Simulation summary

compound & symmetry & case & functional & mean free path above which phonons carry half of the heat at 600 K (Boltzmann transport, machine-learned potential) [nm] \\
\hline
beta-Y$_2$Si$_2$O$_7$ & - & temperature: 600 & Boltzmann equation in PET-MAD (on a structure that the potential relaxed and DFT didn't) & 15.1 \\
AcTaO4 & I41/a & temperature: 600 & Boltzmann equation in PET-MAD (on a structure that the potential relaxed and DFT didn't) & 6.7 \\